aqueous conversion of [Cu(NCS)(H2O)3] (distorted tetrahedral, singlet, ligand bound by 1 N) to [Cu(NCS)(H2O)] (linear, singlet, ligand bound by 1 N), balanced by liquid water; ligand, in any protonation state: thiocyanate / LC-ωPBE-D3(BJ)/SMD//B3LYP-D4 with no outer waters (remark: not checked against measurements) / standard Gibbs energy change (ΔG°, 25 °C) -17.7 kJ mol⁻¹
aqueous conversion of [Fe(C2H5NO2)(OH)(H2O)4]²⁺ (octahedral, sextet, ligand bound by 1 carboxyl O, protonated at amine N) to [Fe(C2H5NO2)(OH)(H2O)3]²⁺ (octahedral, sextet, ligand bound by 2 carboxyl O, protonated at amine N), balanced by liquid water; ligand, in any protonation state: glycinate / ωB97M-V/SMD//B3LYP-D4 with no outer waters (remark: not checked against measurements) / standard Gibbs energy change (ΔG°, 25 °C) 11.8 kJ mol⁻¹
the aqueous conversion of [TiOCl(H2O)4]⁺ (distorted octahedral, singlet) to [TiCl(OH)2(H2O)3]⁺ (octahedral, singlet), balanced by liquid water / ωB97M-V/SMD//B3LYP-D4 with no outer waters (remark: not checked against measurements) / standard Gibbs energy change (ΔG°, 25 °C) 4.0 kJ mol⁻¹
the aqueous conversion of [In(C3H6NO3)(H2O)4]²⁺ (octahedral, singlet, ligand bound by 1 amine N and 1 carboxyl O, protonated at alcohol O) to [In(C3H7NO3)(OH)(H2O)4]²⁺ (octahedral, singlet, ligand bound by 1 carboxyl O, protonated at alcohol O and amine N), balanced by liquid water; ligand, in any protonation state: L-serinate / LC-ωPBE-D3(BJ)/SMD//B3LYP-D4 with no outer waters (remark: not checked against measurements) / standard Gibbs energy change (ΔG°, 25 °C) 17.5 kJ mol⁻¹
aqueous conversion of [Pb(CH2N5)(H2O)4]⁺ (roughly square pyramidal, singlet, ligand bound by 1 ring N) to [Pb(CH3N5)(OH)(H2O)]⁺ (trigonal pyramidal, singlet, ligand bound by 1 ring N, protonated at ring N), balanced by liquid water; ligand, in any protonation state: 5-aminotetrazolate / LC-ωPBE-D3(BJ)/SMD//B3LYP-D4 with no outer waters (remark: not checked against measurements) / standard Gibbs energy change (ΔG°, 25 °C) -5.1 kJ mol⁻¹
aqueous conversion of [Ag(C2H8N2)(H2O)2]⁺ (roughly tetrahedral, singlet, ligand bound by 2 amine N) to [Ag(C2H8N2)(H2O)]⁺ (linear, singlet, ligand bound by 1 amine N), balanced by liquid water; ligand, in any protonation state: ethylenediamine / ωB97M-V/SMD//B3LYP-D4 with no outer waters (remark: not checked against measurements) / standard Gibbs energy change (ΔG°, 25 °C) 8.1 kJ mol⁻¹
conversion of singlet octahedral [SiF4(H2O)2] to singlet trigonal bipyramidal [SiF4(H2O)] in aqueous solution, balanced by liquid water / LC-ωPBE-D3(BJ)/SMD//B3LYP-D4 with no outer waters (remark: not checked against measurements) / standard Gibbs energy change (ΔG°, 25 °C) 8.2 kJ mol⁻¹
aqueous conversion of [Ga(C4H4O5)(H2O)3]⁺ (octahedral, singlet, ligand bound by 1 alcohol OH and 2 carboxyl O, protonated at coordinated alcohol O) to [Ga(C4H4O5)(H2O)4]⁺ (octahedral, singlet, ligand bound by 1 alcohol O and 1 carboxyl O, protonated at carboxyl O), balanced by liquid water; ligand, in any protonation state: L-malate / PBE0-D3(BJ)/SMD//B3LYP-D4 with no outer waters (remark: not checked against measurements) / standard Gibbs energy change (ΔG°, 25 °C) 3.2 kJ mol⁻¹
aqueous conversion of [Zn(C2H6O2)(H2O)4]²⁺ (octahedral, singlet, ligand bound by 2 alcohol OH, protonated at coordinated alcohol O ×2) to [Zn(C2H6O2)(H2O)5]²⁺ (octahedral, singlet, ligand bound by 1 alcohol OH, protonated at alcohol O and coordinated alcohol O), balanced by liquid water; ligand, in any protonation state: ethylene glycol / ωB97M-V/SMD//B3LYP-D4 with no outer waters (remark: not checked against measurements) / standard Gibbs energy change (ΔG°, 25 °C) 14.4 kJ mol⁻¹
aqueous conversion of [MoF3(OH)(H2O)2] (distorted octahedral, triplet) to [MoF3(OH)(H2O)2] (octahedral, singlet) / r²SCAN-D4/SMD//B3LYP-D4 with no outer waters (remark: not checked against measurements) / standard Gibbs energy change (ΔG°, 25 °C) 104.6 kJ mol⁻¹
aqueous conversion of [Co(C6H4O2)(H2O)4] (octahedral, quartet, ligand bound by 2 phenolic O) to [Co(C6H4O2)(H2O)3] (trigonal bipyramidal, quartet, ligand bound by 2 phenolic O), balanced by liquid water; ligand, in any protonation state: catecholate / ωB97M-V/SMD//B3LYP-D4 with no outer waters (remark: not checked against measurements) / standard Gibbs energy change (ΔG°, 25 °C) -0.8 kJ mol⁻¹
the aqueous conversion of [ZrF4(H2O)4] (dodecahedral, singlet) to [ZrF4(H2O)3] (capped octahedral, singlet), balanced by liquid water / PBE0-D3(BJ)/SMD//B3LYP-D4 with no outer waters (remark: not checked against measurements) / standard Gibbs energy change (ΔG°, 25 °C) -8.0 kJ mol⁻¹
aqueous conversion of [Ti(H3SiO4)(OH)2(H2O)3]⁺ (distorted octahedral, singlet, ligand bound by 1 O, protonated at O ×3) to [Ti(H3SiO4)(OH)2(H2O)2]⁺ (trigonal bipyramidal, singlet, ligand bound by 1 O, protonated at O ×3), balanced by liquid water; ligand, in any protonation state: silicate / ωB97M-V/SMD//B3LYP-D4 with no outer waters (remark: not checked against measurements) / standard Gibbs energy change (ΔG°, 25 °C) 20.9 kJ mol⁻¹
aqueous conversion of [Cr(HO2)3(H2O)3] (octahedral, quartet, ligand bound by 3 O, protonated at O ×3) to [Cr(HO2)3(H2O)2] (octahedral, quartet, ligand bound by 3 O and 1 OH, protonated at O ×2 and coordinated O), balanced by liquid water; ligand, in any protonation state: peroxide / r²SCAN-D4/SMD//B3LYP-D4 with no outer waters (remark: not checked against measurements) / standard Gibbs energy change (ΔG°, 25 °C) 17.9 kJ mol⁻¹
aqueous conversion of [Ca(C2H3O2)(H2O)6]⁺ (dodecahedral, singlet, ligand bound by 2 carboxyl O) to [Ca(C2H3O2)(H2O)7]⁺ (square antiprismatic, singlet, ligand bound by 1 carboxyl O), balanced by liquid water; ligand, in any protonation state: acetate / PBE0-D3(BJ)/SMD//B3LYP-D4 with no outer waters (remark: not checked against measurements) / standard Gibbs energy change (ΔG°, 25 °C) 4.0 kJ mol⁻¹
aqueous conversion of [VO2(H2O)4]⁺ (distorted octahedral, singlet) to [VO(OH)2(H2O)]⁺ (tetrahedral, singlet), balanced by liquid water / PBE0-D3(BJ)/SMD//B3LYP-D4 with no outer waters (remark: not checked against measurements) / standard Gibbs energy change (ΔG°, 25 °C) 5.2 kJ mol⁻¹
aqueous conversion of [Fe(C5H7O2)(H2O)4]⁺ (octahedral, quintet, ligand bound by 2 carbonyl O) to [Fe(C5H7O2)(H2O)3]⁺ (trigonal bipyramidal, quintet, ligand bound by 2 carbonyl O), balanced by liquid water; ligand, in any protonation state: acetylacetonate / r²SCAN-D4/SMD//B3LYP-D4 with no outer waters (remark: not checked against measurements) / standard Gibbs energy change (ΔG°, 25 °C) 16.4 kJ mol⁻¹
aqueous conversion of [Al(C3H6NO3)(H2O)4]²⁺ (octahedral, singlet, ligand bound by 1 amine N and 1 carboxyl O, protonated at alcohol O) to [Al(C3H7NO3)(OH)(H2O)4]²⁺ (octahedral, singlet, ligand bound by 1 carboxyl O, protonated at alcohol O and amine N), balanced by liquid water; ligand, in any protonation state: L-serinate / ωB97M-V/SMD//B3LYP-D4 with 12 explicit outer waters and a learned potential's vibrations (remark: not checked against measurements; unsure by about 10 kJ/mol) / standard Gibbs energy change (ΔG°, 25 °C) 5.0 kJ mol⁻¹
aqueous conversion of [In(C4H5O4)(OH)(H2O)4]⁺ (octahedral, singlet, ligand bound by 1 carboxyl O, protonated at carboxyl O) to [In(C4H5O4)(OH)(H2O)3]⁺ (octahedral, singlet, ligand bound by 2 carboxyl O, protonated at carboxyl O), balanced by liquid water; ligand, in any protonation state: succinate / ωB97M-V/SMD//B3LYP-D4 with no outer waters (remark: not checked against measurements) / standard Gibbs energy change (ΔG°, 25 °C) -7.6 kJ mol⁻¹
the aqueous conversion of [Ag(C3H4N2)(H2O)3]⁺ (roughly tetrahedral, singlet, ligand bound by 1 ring N, protonated at ring N) to [Ag(C3H4N2)(H2O)2]⁺ (T-shaped, singlet, ligand bound by 1 ring N, protonated at ring N), balanced by liquid water; ligand, in any protonation state: pyrazole / ωB97M-V/SMD//B3LYP-D4 with no outer waters (remark: not checked against measurements) / standard Gibbs energy change (ΔG°, 25 °C) -7.0 kJ mol⁻¹
aqueous conversion of [Cu(C3H6NO3)(H2O)4]⁺ (octahedral, doublet, ligand bound by 1 amine N and 1 carboxyl O, protonated at alcohol O) to [Cu(C3H6NO3)(H2O)2]⁺ (square pyramidal, doublet, ligand bound by 1 alcohol OH, 1 amine N and 1 carboxyl O, protonated at coordinated alcohol O), balanced by liquid water; ligand, in any protonation state: L-serinate / LC-ωPBE-D3(BJ)/SMD//B3LYP-D4 with no outer waters (remark: not checked against measurements) / standard Gibbs energy change (ΔG°, 25 °C) -4.6 kJ mol⁻¹
aqueous conversion of [Ru(C7H3NO4)(H2O)3]⁺ (distorted octahedral, doublet, ligand bound by 2 carboxyl O and 1 ring N) to [Ru(C7H4NO4)(OH)(H2O)3]⁺ (octahedral, doublet, ligand bound by 1 carboxyl O and 1 ring N, protonated at carboxyl O), balanced by liquid water; ligand, in any protonation state: dipicolinate / PBE0-D3(BJ)/SMD//B3LYP-D4 with no outer waters (remark: not checked against measurements) / standard Gibbs energy change (ΔG°, 25 °C) 33.4 kJ mol⁻¹
the aqueous conversion of [TiO(CH4N2O)(OH)2(H2O)2] (distorted octahedral, singlet, ligand bound by 1 carbonyl O) to [TiO(CH4N2O)(OH)2] (tetrahedral, singlet, ligand bound by 1 carbonyl O), balanced by liquid water; ligand, in any protonation state: urea / r²SCAN-D4/SMD//B3LYP-D4 with no outer waters (remark: not checked against measurements) / standard Gibbs energy change (ΔG°, 25 °C) -2.2 kJ mol⁻¹
the aqueous conversion of [Bi(NH3)2(H2O)6]³⁺ (dodecahedral, singlet) to [Bi(NH3)2(H2O)5]³⁺ (pentagonal bipyramidal, singlet), balanced by liquid water / LC-ωPBE-D3(BJ)/SMD//B3LYP-D4 with no outer waters (remark: not checked against measurements) / standard Gibbs energy change (ΔG°, 25 °C) -6.0 kJ mol⁻¹